Calculated properties

atomic H on Al–Ni-terminated NiAl(110) in the presence of 5.3 adsorbed Al(CH₃) per nm², supercell area of 0.94 nm² / rev-vdW-DF2 / net Bader charge on the adsorbate -0.39 e / work function change on adsorption -0.03 eV / highest harmonic wavenumber of the adsorbate 1146 cm-1